Simulation summary

underdense amorphous InGaZnO4 of density 5.53 g/cm³, In atom (bonded to 5 O; 2.81 Å from the defect) at an O vacancy holding one H (charge -1; as H on metal; the missing O was bonded to 3 In and 1 Ga; nearest metals Zn at 1.4 Å, In at 1.8 Å, In at 2.3 Å, Ga at 3.0 Å and Ga at 3.5 Å); LAK on r2SCAN geometries (remark: such values missed their lab check, which had only other elements; a learned potential made the glass; metals trap two of the electrons, and in HSE06 such forms are almost never as stable as charge +1; includes a lasting rearrangement of the glass; the sign means little, as η is near 1); quadrupole coupling C_Q of ¹¹⁵In -194 MHz